Calculated properties

r²SCAN+U gives BaV13O18 (space group P-1) a ⟨q_Bader⟩(Ba) of 1.65 e, a ⟨q_Bader⟩(V) of 1.76 e and a ⟨q_Bader⟩(O) of -1.36 e. r²SCAN+rVV10 predicts that Y₈GeTe₄S₃ (space group R-3m, no. 166) has an elastic shear modulus of 47.8 GPa, a modulus of elasticity in tension of 119 GPa, a transverse contraction ratio of 0.24, a theoretical density of 5.68 g/cm^3, a bulk modulus (K) of 77.3 GPa and a universal anisotropy factor A_U of 1.0. r2SCAN meta-GGA gives YGa (space group Cmcm, no. 63) a product of resistivity and electron mean free path along the least favourable axis of 31.3 ×10⁻¹⁶ Ω m² and a current spin polarization of 38 %. r²SCAN+rVV10 gives CsZnBr₃ (space group C2/m, no. 12) an electron DOS effective mass of 0.37 m_e, a conduction band effective density of states N_c at 300 K of 5.7e+18 per cm³, an energy of the next conduction band above the lowest one of 0.89 eV, a hole effective mass of 1.7 m_e, a density of states effective mass of holes of 2.1 m_e and an effective density of states at the valence band edge at 300 K of 7.8e+19 per cm³.